Simulation summary

crystal	method	remark	result
GaSb(110) [F$\bar{4}$3m]/InGaSb$_2$(112) [P$\bar{4}$m2] [zincblende (110)] heterostructure, fit 2	r2SCAN+rVV10 with dielectric-dependent hybrid r2SCAN band edges	not checked against measurements	valence-band offset (GaSb minus InGaSb$_2$) -0.11 eV; conduction-band offset (GaSb minus InGaSb$_2$) 0.41 eV
CaCd$_2$Sb$_2$(0001) [P$\bar{3}$m1]/SiB$_3$(110) [Imma] heterostructure	r2SCAN+rVV10 with HSE06 band edges	-	valence-band offset (CaCd$_2$Sb$_2$ minus SiB$_3$) 0.90 eV; conduction-band offset (CaCd$_2$Sb$_2$ minus SiB$_3$) -0.71 eV